Compound; Symmetry; Theory; Result
LaFeTeO6; P-31c; r2SCAN+U; "average phonon frequency of the La atoms 116 cm-1; average phonon frequency of the Fe atoms 257 cm-1; average phonon frequency of the Te atoms 256 cm-1; average phonon frequency of the O atoms 440 cm-1"
TeSe2; C2; r2SCAN+rVV10; "average phonon frequency of the Te atoms 96 cm-1; average phonon frequency of the Se atoms 124 cm-1"
ilmenite-type MnGeO3; R-3; r2SCAN+U; "average phonon frequency of the Mn atoms 192 cm-1; average phonon frequency of the Ge atoms 281 cm-1; average phonon frequency of the O atoms 476 cm-1"
C6H8CoO4; C2/c; r2SCAN+rVV10; "average phonon frequency of the Co atoms 196 cm-1; average phonon frequency of the H atoms 1658 cm-1; average phonon frequency of the C atoms 866 cm-1; average phonon frequency of the O atoms 521 cm-1"
Ba3Al2Ge2; Immm; r²SCAN; "average phonon frequency of the Ba atoms 75 cm-1; average phonon frequency of the Al atoms 226 cm-1; average phonon frequency of the Ge atoms 118 cm-1"
Cu2S; P4_32_12; r²SCAN; "average phonon frequency of the Cu atoms 123 cm-1; average phonon frequency of the S atoms 261 cm-1"
ordered Mg0.5Zn0.5Se; P-4m2; r2SCAN+rVV10; "average phonon frequency of the Mg atoms 259 cm-1; average phonon frequency of the Zn atoms 142 cm-1; average phonon frequency of the Se atoms 148 cm-1"
CsTbSiS4; P212121; r2SCAN+rVV10; "average phonon frequency of the Cs atoms 56 cm-1; average phonon frequency of the Tb atoms 102 cm-1; average phonon frequency of the Si atoms 403 cm-1; average phonon frequency of the S atoms 245 cm-1"
NiHf2S4; Cm; r²SCAN; "phonon band centre 218 cm-1; first-moment Debye temperature 419 K; maximum phonon gap 12 cm-1; zero-point energy 40.6 meV per atom; specific heat at constant volume at 298 K 0.288 J g⁻¹ K⁻¹"
Na2CrF4; P2_1/c; r2SCAN+U; "average phonon frequency of the Na atoms 191 cm-1; average phonon frequency of the Cr atoms 244 cm-1; average phonon frequency of the F atoms 262 cm-1"
ZnWN2; P6_3mc; r²SCAN; "phonon band centre 395 cm-1; first-moment Debye temperature 757 K; maximum phonon gap 172 cm-1; zero-point energy 73.4 meV per atom; specific heat at constant volume at 298 K 0.261 J g⁻¹ K⁻¹"
Hf2ZrNi4Sb4; I-42m; r²SCAN; "average phonon frequency of the Hf atoms 131 cm-1; average phonon frequency of the Zr atoms 186 cm-1; average phonon frequency of the Ni atoms 202 cm-1; average phonon frequency of the Sb atoms 146 cm-1"
CuNbO3; P2_1/c; r²SCAN; "average phonon frequency of the Cu atoms 123 cm-1; average phonon frequency of the Nb atoms 225 cm-1; average phonon frequency of the O atoms 412 cm-1"
Ca2MgN2; P21/c; r²SCAN; "average phonon frequency of the Ca atoms 219 cm-1; average phonon frequency of the Mg atoms 316 cm-1; average phonon frequency of the N atoms 398 cm-1"
Mn2TiSe4; Cm; r²SCAN; "phonon band centre 143 cm-1; first-moment Debye temperature 274 K; maximum phonon gap 9 cm-1; zero-point energy 26.6 meV per atom; specific heat at constant volume at 298 K 0.353 J g⁻¹ K⁻¹"
SrPbCdO2Br2; Cm; r²SCAN; "average phonon frequency of the Sr atoms 122 cm-1; average phonon frequency of the Pb atoms 84 cm-1; average phonon frequency of the Cd atoms 112 cm-1; average phonon frequency of the O atoms 372 cm-1; average phonon frequency of the Br atoms 84 cm-1"